Within PBEsol ΔSCF on r2SCAN+rVV10 geometries, a surface Ta atom (bonded to H and 3 N, and to C of the adsorbate; level with the adsorbate-free surface's top heavy atom) beside reacted HCOOH (split into CH2O (on Ta) and O (on Ta)) on bare θ-TaN(0001), ending in Ta (adsorbed at a surface density of 1.12 × 10¹⁴ per cm²) (remark: its lab check passed, but had no case like this; the surface is metastable, as it has a lower form; its calibration, in a metal, may not carry over; other products may be lower) is found to have an E_B(Ta 4f7/2) (E_F = 0, calibrated to one experimental line) of 22.72 eV.

A surface Ta atom (bonded to H and 10 Ta, and to C and Pt of the adsorbate; level with the adsorbate-free surface's top heavy atom) beside reacted Pt(MeCp)Me3 (split into C8H13Pt (on Ta) and CH3 (on Ta)) on adsorbate-free Ta(110) (adsorbed at a surface density of 0.81 × 10¹⁴ per cm²) was studied in PBEsol ΔSCF on r2SCAN+rVV10 geometries (remark: its lab check passed, but had no case like this; other products may be lower), where its E_B(Ta 4f7/2) (E_F = 0, calibrated to one experimental line) equals 21.94 eV and its XPS chemical shift of Ta 4f7/2 from the substrate component equals 0.38 eV.